ωB97M-V/SMD//B3LYP-D4 with no outer waters predicts that aqueous [CrI(H2O)5]²⁺ (octahedral, quartet) has a WBI(Cr–I) of 0.68, a minimum chromium–water Wiberg bond index of 0.28 and a maximum chromium–water bond order (Wiberg) of 0.35.